Computed values

| Crystal | Space group | System | Functional | Remark | Result |
|---|---|---|---|---|---|
| Hf₂VC₃ | C2/m | uniaxially strained by +2% along [010], zero transverse strain | PBE | doubtful | strain energy 6.676 meV/atom |
| AgGaO2 | I-42d | - | PBEsol | - | unit cell dimension a 5.056 Å; c-axis lattice parameter 8.379 Å; ρ 6.498 g/cc; ⟨d_NN⟩ 1.974 Å; minimum distance from Ag to any other atom 2.345 Å |